Calculated properties

| Compound | Space group | Case | Theory | γ_surf [J/m²] |
|---|---|---|---|---|
| AcRh2 | Fd-3m | (111) surface plane, alternate slab termination | DFT-r2SCAN | 1.4 |